First-principles data

When the elementary step CH₂C(C)CH₂* → CH₂CC* + CH₂* on θ-CuAl₂(001) with Al termination is calculated with optB88-vdW//rev-vdW-DF2 (remark: the same calculation in rev-vdW-DF2 missed its lab check; the surface itself rearranges), the Ea from the adsorbed reactant is 1.62 eV. When BF* → B* + F* on Rh(211) is calculated with RPBE//rev-vdW-DF2, the Ea from the adsorbed reactant is 1.67 eV. When the decomposition of adsorbed CH₃C(CH₂)(CH₃)N to adsorbed CH₃C(CH)(CH₃)N and adsorbed H on the silicon-terminated (101̄1) face of hexagonal MoSi₂ is calculated with r²SCAN+rVV10//rev-vdW-DF2 (remark: the same calculation in rev-vdW-DF2 missed its lab check), the Ea from the adsorbed reactant is 1.09 eV. When the reaction CH3N* → CH2N* + H* on Mo(321) is calculated with optB88-vdW//rev-vdW-DF2 (remark: the same calculation in rev-vdW-DF2 missed its lab check), the Ea from the adsorbed reactant is 0.54 eV. We ran optB88-vdW//rev-vdW-DF2 on the reaction Ir(CH2CHCHCH2)(Cp)* → Ir(cyclo[CCHCHCHCH])(CH2CHCHCH2)* + H* on Ir(211) (remark: the same calculation in rev-vdW-DF2 missed its lab check; the barrier may be far too high, as the path may not begin at the reactant's lowest pose; DFT didn't follow the whole path) and found that its Ea from the adsorbed reactant is 0.74 eV and its energy of the activated complex relative to the reactant in the gas phase is -3.55 eV. When the reaction Mo(NH3)Cl4* → Mo(HCl)(NH2)Cl3* on Mo/N-terminated β-Mo2N(001) is calculated with RPBE//rev-vdW-DF2, the Ea from the adsorbed reactant is 1.42 eV. When the reaction Zn(N(CH3)2)(C2H5)* → Zn(N(CH3)2)* + C2H5* on W(110) is calculated with rev-vdW-DF2 (remark: this method missed its lab check), the Ea from the adsorbed reactant is 0.32 eV and the energy of the activated complex relative to the reactant in the gas phase is -2.46 eV. When dissociation of adsorbed SiH₃F into SiH₃* and F* on Si-terminated Mo₃Si(110) is calculated with r²SCAN+rVV10//rev-vdW-DF2 (remark: the same calculation in rev-vdW-DF2 missed its lab check), the Ea from the adsorbed reactant is 0.55 eV and the energy of the activated complex relative to the reactant in the gas phase is -1.17 eV.